DFT results

* SnAu14Sb [Amm2]: r2SCAN states at Fermi level with spin-orbit coupling 0.32 per eV per atom
* TlNd3 [Pm-3m]: r2SCAN permittivity at 633 nm (ε1) -9.1, permittivity at 633 nm (ε2) 23